Computed values

We ran r2SCAN on r2SCAN+rVV10 geometries on intact adsorbed H2O2 on clean Si(100)-p(2×2) with buckled dimers (surface coverage 0.85 nm⁻²) (remark: at best metastable, as a reacted form is lower) and found that its E_vac(with adsorbate) − E_vac(without adsorbate) is -0.14 eV.
When near-interface oxygen vacancy in a-SiO2/a-InGaZnO4 (a-InGaZnO4 side, 0.8 Å from interface 1, local coordination 1 Ga + 1 In + 1 Si) is calculated with TASK (remark: one site in one model; shallow levels aren't counted; a lower structure may be missing), the energetically favored charge state with the Fermi level at the top of the valence band of amorphous InGaZnO4 is 2 e and the stable charge state at the CBM of amorphous InGaZnO4 is 0.00 e.
When O atom adsorbed on bare GaP(110) (coverage of 0.80 nm⁻²) is calculated with ωB97M-V//r2SCAN+rVV10 (remark: the same calculation in r2SCAN+rVV10 missed its lab check; a bond of the surface opens), the ΔE_ads (negative means binding) is -4.66 eV and the adsorption energy E_ads, with ½ E(O2) as the adsorbate reference is -1.98 eV.
When a two-atom system of uncharged Ti and Re in free space (energies in the center-of-mass system, collision at zero impact parameter, lowest state found) is calculated with scalar-relativistic PBE0 (remark: not checked against measurements), the classical turning point at 300 eV is 0.838 Å, the classical turning point at 1000 eV is 0.625 Å and the classical turning point at 3000 eV is 0.4473 Å.
We ran r2SCAN on an In atom (bonded to 5 O; 2.48 Å from the defect) at interstitial H (charge -1; as a hydroxyl; nearest metals In at 2.5 Å, In at 2.5 Å, In at 2.6 Å, Zn at 2.9 Å and Ga at 3.1 Å) in non-crystalline InGaZnO4 (remark: not checked against measurements; a learned potential made the glass; metals trap two of the electrons, and in HSE06 such forms are almost never as stable as charge +1; includes a lasting rearrangement of the glass; without the cell's charged background, about 0.2 eV higher per unit of positive charge; with the core hole its sign may differ) and found that its initial-state In 1s core-level binding energy shift relative to the In average in the defect-free film is 0.32 eV and its initial-state chemical shift of the In 1s XPS binding energy from the same atom's defect-free value is 0.38 eV.
When the band of the umbrella of CH3 bonded to O (mixed with the scissor of CH2 bonded to two C; 3 modes per cell) at the reacting site after the step O-H* + Si(nPr)(OMe)3 → O-Si(nPr)(OMe)2* + MeOH on amorphous SiO2 with 4.1 OH per nm² (1.5 nm² cell) is calculated with rev-vdW-DF2 (remark: such values missed their lab check in r2SCAN+rVV10; one small patch, and a learned potential made the glass; the product may have lower forms), the intensity-weighted mean harmonic frequency is 1433 cm⁻¹.
When interstitial H in amorphous In-Ga oxide (In:Ga = 1:5) (mean over sites) is calculated with HSE06 (remark: a learned potential made the glass; not checked against measurements; the RPA puts such levels lower in energy), the E_CBM − ε(+1/-1) (hydride only for q = -1) is -0.51 eV.
When the gas-phase dissociative ionization e⁻ + Ge(OEt)3 → Ge(OEt)2 + OEt⁺ (rearranged) + 2 e⁻ is calculated with ωB97M-V//ωB97X-D3(BJ) (remark: not checked against measurements), the thermochemical threshold E_th(0 K) is 7.66 eV.
When the step in which surface-bound Al(N(CH3)2)2 and TiCl4 react to leave Al(N(CH3)2)2Cl and TiCl3 bound to the aluminum-terminated (110) face of gamma-TiAl is calculated with rev-vdW-DF2 (remark: the program warned about an electronic state; close to its periodic image, so may depend on the cell's size), the length of the breaking Ti-Cl bond in the transition state is 3.84 Å, the forming Al-Cl bond distance at the TS is 3.15 Å, the imaginary frequency of the transition state (magnitude, rigid slab) is 79 cm⁻¹, the total net Bader charge of the adsorbed species in the TS geometry is -2.60 e and the ZPE correction to the forward barrier is -0.01 eV.
We ran rev-vdW-DF2//r2SCAN+rVV10 on the reaction La(hfac)3* + 3 H* (on O) → La vacancy holding 3 H + La(hfac)3(g) at a top La atom (originally bonded to 6 O) on clean hexagonal La2O3(0001) surface (surface area of 1.20 nm² per cell) (remark: not checked against measurements; a state may be metastable; crowded by its periodic images) and found that its desorption energy of the volatile etch product is 4.10 eV.
When Zr on Si's site in beta-Si3N4 (P63/m) (net spin 1 μB at charge -1 and 0 μB at charge -2) is calculated with r2SCAN (remark: from an extrapolated curve; such barriers missed their lab check, and real ones can be far lower), the hole capture barrier E_b (classical, CCD, initial charge state q = -2) is 1.81 eV.
We ran rev-vdW-DF2 on the dissociation of adsorbed NO into adsorbed N and O on Co/Si-terminated CoSi(100) (remark: not checked against measurements) and found that its reaction energy with each species adsorbed separately is -1.33 eV.
When HfCl4 adsorbed on a full inhibitor layer of C6H6 (bound by C6H6 → C6H6*; 2.5 per nm²) on bare (0001) face of ruthenium (A = 1.57 nm² per cell) is calculated with transition-state theory on r2SCAN+rVV10 (remark: not checked against measurements; with estimated vibrations), the Arrhenius parameter E_a of molecular desorption at 250 °C is 0.47 eV, the log10 of the pre-exponential factor for molecular desorption in s⁻¹ at 250 °C is 16.5, the log10 of the molecular desorption rate constant in s⁻¹ at 150 °C is 10.9, the log10 of the molecular desorption rate constant in s⁻¹ at 250 °C is 12.0 and the log10 of the molecular desorption rate constant in s⁻¹ at 350 °C is 12.7.
When the protonolysis reaction Pt(CH2CHCH2)2(g) + CH3OH(g) → Pt(CH2CHCH2)(CH3O)(g) + CH3CHCH2(g) is calculated with transition-state theory with Eckart tunneling on PW6B95-D3(BJ)//ωB97X-D3(BJ) (remark: the same calculation in ωB97M-V missed its lab check on rates), the log10 k at 100 °C (high-pressure limit, k in cm³ molecule⁻¹ s⁻¹) is -23.6, the log10 k at 200 °C (high-pressure limit, k in cm³ molecule⁻¹ s⁻¹) is -21.6, the log10 k at 300 °C (high-pressure limit, k in cm³ molecule⁻¹ s⁻¹) is -20.3 and the log10 k at 400 °C (high-pressure limit, k in cm³ molecule⁻¹ s⁻¹) is -19.3.
We ran PBE0-D3(BJ) on gaseous NbBr5 (10 Pa in 100 Pa N2) (remark: not checked against measurements) and found that its base-10 logarithm of the equilibrium fraction of formula units that are monomeric at 100 °C is 0.0, its base-10 logarithm of the equilibrium fraction of formula units that are monomeric at 200 °C is 0.0, its base-10 logarithm of the equilibrium fraction of formula units that are monomeric at 300 °C is 0.0 and its base-10 logarithm of the equilibrium fraction of formula units that are monomeric at 400 °C is 0.0.
We ran PBEsol on the band of the bend of OH bonded to two Al (mixed with the Al-O stretch of OH bonded to two Al; the 5th highest in wavenumber of 5 such; 2 modes per cell) at the reacting site after the step O-H* + MoCl5 → O-MoCl4* + HCl on OH-terminated α-Al2O3(0001) with 15.3 bridging OH nm⁻² (in-plane cell area of 1.4 nm²) (remark: such values missed their lab check in r2SCAN+rVV10; the product may have lower forms; less sure, as it couples to atoms that were held) and found that its intensity-weighted mean harmonic frequency is 706 cm⁻¹.